Computed values

Formula; Space group; System; Theory; Remark; Result
cubic Y2O3; Ia-3; F on O's site next to Zr on Y's site, charge +1, spin 1/2, on the Y site with 6 O at a mean 2.28 Å, about C1 symmetry; r²SCAN on HSE06 geometries; -; "total spin population on the F atoms 0.02 electrons; total spin population on the O atoms 0.32 electrons; total spin population on the Y atoms 0.20 electrons; total spin population on the Zr atoms 0.46 electrons"
wurtzite gallium mononitride; P63mc; complex of Zn on the Ga site and the F interstitial, q = -1, S = 1/2, approximate Cs symmetry; DFT-HSE06; -; "total spin population on the F atoms 0.07 electrons; total spin population on the Ga atoms -0.01 electrons; total spin population on the N atoms 0.94 electrons; total spin population on the Zn atoms 0.00 electrons"
zircon-type ZrSiO4; -; complex of F on the O site and La on the Zr site, q = -1, S = 1/2, approximate Cs symmetry; DD-PBE0 on HSE06 geometries; this charge is never the stable one; "total spin population on the F atoms 0.03 electrons; total spin population on the La atoms 0.00 electrons; total spin population on the O atoms 0.19 electrons; total spin population on the Si atoms 0.02 electrons; total spin population on the Zr atoms 0.76 electrons"
ordered Hf0.5Zr0.5O2; Pc; complex of F on the O site and N on the O site, polar orthorhombic phase, Hf and Zr in alternating (001) planes, charge state +1, S = 1/2, at the O site with 1 Hf and 2 Zr neighbours (mean 2.11 Å) and the O site with 2 Hf and 1 Zr neighbours (mean 2.11 Å), approximate C1 symmetry; PBEsol on HSE06 geometries; this charge is never the stable one; "total spin population on the F atoms 0.00 electrons; total spin population on the Hf atoms 0.00 electrons; total spin population on the N atoms 0.76 electrons; total spin population on the O atoms 0.25 electrons; total spin population on the Zr atoms 0.00 electrons"
HfSiO4; I41/amd; F on O's site next to P on Si's site, charge +1, spin 1/2, about Cs symmetry; DFT-HSE06; this charge is never the stable one; "total spin population on the F atoms 0.00 electrons; total spin population on the Hf atoms 0.02 electrons; total spin population on the O atoms 0.45 electrons; total spin population on the P atoms 0.50 electrons; total spin population on the Si atoms 0.02 electrons"